## Sr/Mo co-doped tetragonal ZrO₂ (P42/nmc) with 6.25% Sr and 6.25% Mo on the cation sites, unstressed, disorder represented by a single Zr₂₈Sr₂Mo₂O₆₄ quasirandom cell
HSE06 hybrid DFT results
remark: not checked against measurements
calculated band gap (counting any defect levels): 3.83 eV

## bare (100) facet of TiN, etch step *Ti + *NH2 + HF(g) → *Ti-F + NH3(g) (HF turning NH2 into NH3; once the site has reacted with 2 HF), lateral cell area of 1.16 nm²
r2SCAN+rVV10 results
remark: not checked against measurements; a barrierless path may exist; a higher saddle may lie on the way; its electronic state is in doubt; the saddle covers only a later part of the step; the saddle covers only part of the step
reverse barrier (from the adsorbed products): 0.47 eV

## nickel monosilicide (NiSi) (Pnma, #62), (101) slab, outer planes as cut: Ni/Ni/Ni/Ni at depths of 0.0/0.1/1.4/1.5 Å, axes: 5.2 × 3.4 × 5.6 Å
RPBE//rev-vdW-DF2 results
remark: not checked against measurements
surface energy (at mid-range chemical potentials): 3.03 J/m2

## Ca-alloyed BaTiO₃ perovskite with 3 Ca on the Ba sublattice per 8 formula units, one quasi-random cell, stress-free, space group Pmm2
r2SCAN+rVV10 results
remark: not checked against measurements
largest displacement of O from its ideal site: 0.12 Å

## β-Si₃N₄(0001) surface with initial F and NH coverages of 6.0 and 6.0 nm⁻², respectively, after uptake of 1.3 HF per nm², removal of one surface atom as NH3(g), lateral cell area of 1.50 nm²
r2SCAN+rVV10 results
remark: not checked against measurements; a rebuilt layer, which a real surface needn't reach; an upper bound
removal energy (at the easiest site found, with any ligands taken from the surface): 1.06 eV

## magnesium oxide (MgO), interstitial B atom (Bᵢ)
DD-RSH-CAM results
remark: a lower state may be missing; a charge may not be stable; this method missed its lab check
lowest stable charge: -3 e

## amorphous Ga-Zn mixed oxide with a molar Ga-to-Zn ratio of 5:1, Ga atom (bonded to 4 O at 1.81 to 1.88 Å), quenched sample no. 2, free of defects
LAK on r2SCAN geometries results
remark: such values missed their lab check; a learned potential made the glass
quadrupole coupling C_Q of ⁷¹Ga: -16.6 MHz

## distorted, bare (100) slab of cubic TaN, C atom (in C4F6; bonded to 2 F and 2 C; one of 2 alike) of reacted octafluorocyclobutane (split into C4F6 (on Ta) and 2 × F (on Ta)), surface coverage 0.65 nm⁻²
RPBE ΔSCF on r2SCAN+rVV10 geometries results
remark: not checked against measurements; the thin slab distorts; the surface is metastable, as it has a lower form; the slab is probably too thin, so it may be 0.4 eV off; other products may be lower
core-level C 1s binding-energy shift (relative to C bonded to 2 F and 2 C in gaseous C4F8, after adding the adsorbate-free surface's work function): -2.93 eV

## fluorinated monoclinic HfO2(-111), with 18.3 F per nm², etch step *HfF5 + *O + HF(g) + HF(g) → *HfF5-F + *O-H + HF(g) (HF splitting its H-F bond over HfF5 and O, with a second HF as the proton's relay), 1.31 nm² cell
r2SCAN+rVV10 results
remark: other bonds change too; the surface is metastable, as it has a lower form
zero-point correction to the activation barrier (from the adsorbed state): -0.10 eV
zero-point correction to the transition-state energy (relative to the separated reactants): 0.06 eV

## amorphous InGaZnO_x (In/Ga/Zn molar ratio 5/1/6), O atom (neighbours In at 2.05 Å (which has 3 O), In at 2.08 Å (5 O), In at 2.22 Å (6 O); 3.63 Å from the defect) at an O vacancy (charge +1; the missing O was bonded to 2 In and 2 Zn; nearest metals In at 2.0 Å, Zn at 2.1 Å, In at 2.2 Å, Zn at 2.6 Å and Ga at 3.6 Å)
LAK on r2SCAN geometries results
remark: not checked against measurements; a learned potential made the glass; this form is never the stable one in HSE06
isotropic ¹⁷O hyperfine coupling: -36.2 MHz
principal ¹⁷O hyperfine value (smallest in size): -24.3 MHz
principal ¹⁷O hyperfine value (middle in size): -24.5 MHz
principal ¹⁷O hyperfine value (largest in size): -59.8 MHz

## rutile TiO2 with 2 Al for Ti and 1 O vacancy in 8 formula units, lowest arrangement found, (101) film strained 50% of the way to the lattice of MoO2, space group P1, the ideal rutile cell's axes
DFT (PBEsol) results
remark: not checked against measurements
lattice constant a: 4.577 Å
lattice constant b: 4.698 Å
lattice constant c: 2.927 Å
volume per formula unit: 31.44 Å³
largest deviation of a cell angle from 90°: 2.2 degrees

## lone N ad-atom on Mo(110)
r2SCAN+rVV10 results
remark: not checked against measurements
adsorption energy from the free atom (negative if bound): -6.741 eV